Q: What does PBEsol ΔSCF on r2SCAN+rVV10 geometries give for a surface W atom (bonded to 10 W, and to Mo and Cl of the adsorbate; level with the adsorbate-free surface's top heavy atom; one of 2 alike) beside the adsorbed product of the step MoCl3* → MoCl2* + Cl* (earlier: MoCl5 dissociates at its bond to Cl, then the fragment gives Cl to the face) on pristine W(110) (adsorbed at an areal density of 0.88/nm²) (remark: its lab check passed, but had no case like this; one Cl had left the Mo atom beforehand, which the equation doesn't show; the product may have lower forms)?
A: The core-level W 4f7/2 binding energy (from the Fermi level, calibrated to one measured line) is 31.29 eV and the core-level W 4f7/2 binding-energy shift (relative to the substrate's own line) is -0.10 eV.